Computed values

crystal, case, theory, remark, result
non-crystalline In–Ga–Zn oxide with [In]:[Ga]:[Zn] = 1:1:2, "O atom (bonded to 2 Ga and 1 Zn at 1.82 to 2.01 Å), quenched, defect-free, sample ID 6", r²SCAN with semicore states, such values missed their lab check; a learned potential made the glass, oxygen-17 quadrupolar coupling C_Q 5.15 MHz
Ga-Zn-O in the amorphous phase (Ga:Zn at. ratio 1:1), "O atom (bonded to 2 Ga and 1 Zn at 1.84 to 2.00 Å), quenched, defect-free, sample ID 1", LAK on r²SCAN geometries, such values missed their lab check; a learned potential made the glass, oxygen-17 quadrupolar coupling C_Q 5.39 MHz
non-crystalline In–Ga–Zn oxide with [In]:[Ga]:[Zn] = 1:3:6, "O atom (bonded to 1 Ga and 3 Zn; 3.03 Å from the defect) at interstitial H (charge -1; as a hydroxyl; nearest metals Zn at 2.4 Å, Zn at 2.4 Å, In at 2.6 Å, Zn at 2.7 Å and Zn at 2.7 Å)", LAK on r²SCAN geometries, "such values missed their lab check; a learned potential made the glass; metals trap two of the electrons, and in HSE06 such forms are almost never as stable as charge +1", oxygen-17 quadrupolar coupling C_Q 2.45 MHz
amorphous InGaZnO4 of low density (5.24 g/cm³), "O atom (bonded to 2 In and 2 Zn; 3.74 Å from the defect) at an O vacancy holding two H (charge 0; as two H on metals; the missing O was bonded to 2 In and 2 Zn; nearest metals In at 1.9 Å, In at 2.2 Å, Zn at 2.3 Å, Zn at 2.3 Å and Ga at 3.4 Å)", LAK on r²SCAN geometries, such values missed their lab check; a learned potential made the glass, oxygen-17 quadrupolar coupling C_Q 1.77 MHz
In-Ga-O in the amorphous phase (In:Ga at. ratio 1:5), "O atom (bonded to 3 Ga; 3.50 Å from the defect) at interstitial H (charge +1; as a hydroxyl; nearest metals Ga at 2.3 Å, Ga at 2.6 Å, Ga at 2.6 Å, Ga at 2.7 Å and Ga at 2.9 Å)", HSE06 on r²SCAN geometries, such values missed their lab check; a learned potential made the glass, oxygen-17 quadrupolar coupling C_Q 6.78 MHz
In-Ga-O in the amorphous phase (In:Ga at. ratio 1:2), "O atom (bonded to 2 In and 1 Ga at 1.88 to 2.13 Å), quenched, defect-free, sample ID 2", LAK on r²SCAN geometries, such values missed their lab check; a learned potential made the glass, oxygen-17 quadrupolar coupling C_Q 4.56 MHz
non-crystalline In–Ga–Zn oxide with [In]:[Ga]:[Zn] = 4:1:1, "O atom (bonded to 2 In and 1 Ga; 3.10 Å from the defect) at interstitial H (charge +1; as a hydroxyl; nearest metals In at 2.6 Å, Zn at 2.6 Å, In at 2.7 Å, In at 2.8 Å and Ga at 3.2 Å)", LAK on r²SCAN geometries, such values missed their lab check; a learned potential made the glass, oxygen-17 quadrupolar coupling C_Q 4.48 MHz
non-crystalline In–Ga–Zn oxide with [In]:[Ga]:[Zn] = 3:1:2, "O atom (bonded to 2 In and 2 Zn; 3.77 Å from the defect) at interstitial H (charge +1; as a hydroxyl; nearest metals In at 2.6 Å, In at 2.6 Å, In at 2.7 Å, Ga at 2.8 Å and Ga at 2.9 Å)", LAK on r²SCAN geometries, such values missed their lab check; a learned potential made the glass, oxygen-17 quadrupolar coupling C_Q -2.24 MHz
non-crystalline In–Ga–Zn oxide with [In]:[Ga]:[Zn] = 2:1:1, "O atom (neighbours Ga at 1.84 Å (which has 4 O), Zn at 1.94 Å (3 O), In at 2.10 Å (6 O); 2.87 Å from the defect) at interstitial H (charge -1; as H on metal; nearest metals Zn at 1.6 Å, Zn at 1.7 Å, In at 2.6 Å, Ga at 2.9 Å and Zn at 3.2 Å)", r2SCAN meta-GGA, "such values missed their lab check; a learned potential made the glass; usually not the lowest form at this charge; includes a lasting rearrangement of the glass; the sign means little, as η is near 1", oxygen-17 quadrupolar coupling C_Q 4.26 MHz; η (EFG) 0.94
amorphous In-Zn oxide (In:Zn = 1:3), "O atom (bonded to 1 In and 3 Zn; 3.82 Å from the defect) at an O vacancy (charge 0; the missing O was bonded to 1 In and 3 Zn; nearest metals Zn at 1.4 Å, Zn at 1.8 Å, In at 2.0 Å, Zn at 2.5 Å and Zn at 3.1 Å)", LAK on r²SCAN geometries, such values missed their lab check; a learned potential made the glass; the structure isn't a minimum in HSE06, oxygen-17 quadrupolar coupling C_Q 4.97 MHz
non-crystalline In–Ga–Zn oxide with [In]:[Ga]:[Zn] = 10:1:1, "O atom (bonded to 2 In and 1 Zn at 1.94 to 2.14 Å), quenched, defect-free, sample ID 4", HSE06 on r²SCAN geometries, such values missed their lab check; a learned potential made the glass, oxygen-17 quadrupolar coupling C_Q 4.37 MHz
non-crystalline In–Ga–Zn oxide with [In]:[Ga]:[Zn] = 1:3:2, "O atom (bonded to 1 In and 2 Ga; 2.89 Å from the defect) at interstitial H (charge -1; as H on metal; nearest metals Ga at 1.5 Å, Zn at 2.6 Å, Ga at 3.0 Å, Ga at 3.0 Å and Ga at 3.1 Å)", HSE06 on r²SCAN geometries, such values missed their lab check; a learned potential made the glass; usually not the lowest form at this charge, oxygen-17 quadrupolar coupling C_Q 5.02 MHz
amorphous In-Zn oxide (In:Zn = 1:5), "O atom (bonded to 4 Zn; 3.17 Å from the defect) at an O vacancy holding one H (charge -1; as H on metal; the missing O was bonded to 4 Zn; nearest metals Zn at 1.8 Å, Zn at 1.9 Å, Zn at 2.1 Å, Zn at 2.7 Å and Zn at 3.1 Å)", HSE06 on r²SCAN geometries, "such values missed their lab check; a learned potential made the glass; it may ionize in a larger cell; metals trap two of the electrons, and in HSE06 such forms are almost never as stable as charge +1; the sign means little, as η is near 1", oxygen-17 quadrupolar coupling C_Q 2.02 MHz
non-crystalline In–Ga–Zn oxide with [In]:[Ga]:[Zn] = 4:2:3, "O atom (bonded to 2 In and 1 Ga; 1.74 Å from the defect) at an O vacancy holding two H (charge +2; as one H on metal and a hydroxyl; the missing O was bonded to 3 In; nearest metals In at 2.0 Å, In at 2.2 Å, In at 2.2 Å, Ga at 3.0 Å and Zn at 3.1 Å)", HSE06 on r²SCAN geometries, such values missed their lab check; a learned potential made the glass, oxygen-17 quadrupolar coupling C_Q 4.28 MHz
In-Zn-O in the amorphous phase (In:Zn at. ratio 1:2), "O atom (bonded to 1 In and 3 Zn at 1.94 to 2.14 Å) (the higher in coupling of 2 such), quenched, defect-free, sample ID 2", r²SCAN with semicore states, such values missed their lab check; a learned potential made the glass, oxygen-17 quadrupolar coupling C_Q 3.14 MHz
non-crystalline In–Ga–Zn oxide with [In]:[Ga]:[Zn] = 2:2:1, "O atom (bonded to 3 In and 1 Ga; 2.78 Å from the defect) at interstitial H (charge -1; as H on metal; nearest metals In at 1.8 Å, In at 1.9 Å, Ga at 2.7 Å, Ga at 3.2 Å and In at 3.4 Å)", HSE06 on r²SCAN geometries, such values missed their lab check; a learned potential made the glass; usually not the lowest form at this charge, oxygen-17 quadrupolar coupling C_Q 3.33 MHz
amorphous Ga2O3, "O atom (bonded to 4 Ga at 1.87 to 2.24 Å), defect-free, quenched sample 2", HSE06 on r²SCAN geometries, such values missed their lab check; a learned potential made the glass, oxygen-17 quadrupolar coupling C_Q 3.04 MHz
amorphous In-Ga-Zn oxide (In:Ga:Zn = 2:3:1), "O atom (bonded to 1 In, 1 Ga and 1 Zn; 3.05 Å from the defect) at an O vacancy (charge +2; the missing O was bonded to 2 In, 1 Ga and 1 Zn; nearest metals Ga at 1.7 Å, Zn at 2.1 Å, In at 2.4 Å, In at 2.5 Å and In at 3.5 Å)", HSE06 on r²SCAN geometries, such values missed their lab check; a learned potential made the glass; includes a lasting rearrangement of the glass, oxygen-17 quadrupolar coupling C_Q 5.20 MHz
am-In2O3, "O atom (bonded to 4 In; 3.91 Å from the defect) at interstitial H (charge -1; as a hydroxyl; nearest metals In at 2.6 Å, In at 2.7 Å, In at 2.8 Å, In at 2.8 Å and In at 3.1 Å)", HSE06 on r²SCAN geometries, "such values missed their lab check; a learned potential made the glass; it may ionize in a larger cell; metals trap two of the electrons, and in HSE06 such forms are almost never as stable as charge +1; includes a lasting rearrangement of the glass", oxygen-17 quadrupolar coupling C_Q -1.33 MHz
amorphous In-Ga oxide (In:Ga = 3:1), "O atom (bonded to 3 In at 2.07 to 2.14 Å), defect-free, quenched sample 3", LAK on r²SCAN geometries, such values missed their lab check; a learned potential made the glass, oxygen-17 quadrupolar coupling C_Q 3.79 MHz
amorphous In-Ga-Zn oxide (In:Ga:Zn = 5:1:3), "O atom (bonded to 2 In, 1 Ga and 1 Zn at 1.98 to 2.18 Å), defect-free, quenched sample 3", LAK on r²SCAN geometries, such values missed their lab check; a learned potential made the glass, oxygen-17 quadrupolar coupling C_Q 1.65 MHz
amorphous In-Ga oxide (In:Ga = 2:1), "O atom (bonded to 2 In and 1 Ga at 1.83 to 2.15 Å), defect-free, quenched sample 1", r2SCAN meta-GGA, such values missed their lab check; a learned potential made the glass, oxygen-17 quadrupolar coupling C_Q 5.23 MHz; η (EFG) 0.43
non-crystalline In–Ga–Zn oxide with [In]:[Ga]:[Zn] = 5:1:6, "O atom (bonded to 1 In and 3 Zn at 1.93 to 2.43 Å), quenched, defect-free, sample ID 2", HSE06 on r²SCAN geometries, such values missed their lab check; a learned potential made the glass, oxygen-17 quadrupolar coupling C_Q -2.64 MHz
non-crystalline In–Ga–Zn oxide with [In]:[Ga]:[Zn] = 3:1:1, "O atom (bonded to 2 In and 1 Ga at 1.83 to 2.12 Å), quenched, defect-free, sample ID 3", r²SCAN with semicore states, such values missed their lab check; a learned potential made the glass, oxygen-17 quadrupolar coupling C_Q 4.48 MHz